Calculated properties

According to hybrid DFT (HSE06), carbon dioxide (CO2) (Pbcn) has a calculated band gap of 8.47 eV.
According to PBEsol+DMFT, Nd2CuO4 (I4/mmm) (at 6 GPa) (remark: 4f levels left out) has a calculated band gap of 0.00 eV.
According to DFT (PBEsol), Ga3V2Ti (Cmmm) (remark: without LO-TO splitting) has a top optical phonon of 314 cm-1.
At the EAM (force field) level, Al5Co (P4/mmm) shows a lowest optical phonon at the zone centre (negative if imaginary) of 85.65 cm⁻¹.
At the DFT (r2SCAN) level, Ti2PdNi (Pm) shows a density of states within about 0.2 eV of the Fermi level of 0.980 states/eV per atom and a mean Fermi velocity of 2.737 10⁵ m/s.
At the hybrid DFT (HSE06) level, Mn2LaBaS5 (P4/mmm) (+1.5% biaxial strain parallel to (001), zero out-of-plane strain) shows a largest spin moment on one atom of 4.204 μB.
According to HSE06+D3, GaAl2Te3 (C2/m) has a calculated smallest direct gap of 2.098 eV.
At the DFT (r2SCAN) level, Cu2Mo5 (C2/m) shows a volume of 14.7 Å³/atom.
At the AM05 level, Zr8SiC3 (R-3m) (P = 4 GPa) shows a density of states within about 0.4 eV of the Fermi level of 0.561 states/eV per atom.
At the DFT (PBEsol) level, Cr3Si-type NiV3 (same cell size and shape as V3Ir) shows a density of states within about 0.2 eV of the Fermi level of 1.600 states/eV per atom.
According to DFT (r2SCAN), La2CuO4 (Cmce) (+0.75% shear strain between [001] and [100]) has a mean distance to the nearest neighbour of 2.148 Å, a shortest distance from Cu to its first shell of neighbours of 1.904 Å and a longest distance from Cu to its first shell of neighbours of 1.918 Å.
At the DFT (PBEsol) level, FePSe (Immm) shows an energy of formation of -0.16 eV/atom.
At the DFT (r2SCAN) level, SnCu4O5 (I4/m) shows a volume of 10.7 Å³/atom.
According to MACE-MPA-0 (machine-learned potential), Co5Ir (P-62m) has an energy of formation of 0.01 eV/atom.
According to WC, bismuth selenide (Bi2Se3) (R-3m) (P = 2 GPa) has a density of states within about 0.2 eV of the Fermi level of 0.239 states/eV per atom.
At the DFT (LDA) level, monoclinic indium tantalate (-3% axial strain in the [100] direction) shows a calculated smallest direct gap of 3.808 eV.
At the DFT (PBEsol) level, CuAl3In2Se8 (P-4) shows a calculated smallest direct gap of 0.706 eV.
According to r²SCAN+D3(BJ), Mo2ReSSe5 (Cm) (at 8 GPa) has a longest distance from Se to its first shell of neighbours of 2.512 Å and a change in volume of -10.64 %.
According to PBEsol+D3(BJ), C5P4 (R3c) has a volume of 16.4 Å³/atom.
According to DFT (r2SCAN), Mo2Nb2CN2 (Imm2) has a density of 8.559 g/cm³, a mean distance to the nearest neighbour of 2.153 Å, a lattice constant a of 4.309 Å, a lattice constant b of 4.344 Å, a lattice constant c of 8.660 Å and a mean distance from the Mo site to its first shell of neighbours of 2.183 Å.
At the SG4 level, ZnPbTe2 (R3m) (remark: doubtful) shows a mean electronic relative permittivity of 10.43 and a long-wavelength refractive index (mean over directions) of 3.230.
According to TPSS, BiZn2Cs2P (P-6m2) has an energy of formation of -0.24 eV/atom.
According to DFT (r2SCAN), Y4SnWS2 (P2/m) has an energy of formation of -0.97 eV/atom.
According to PET-OMat-S (machine-learned potential), Au2SrP2 (I4/mmm) has an energy of formation of -0.46 eV/atom.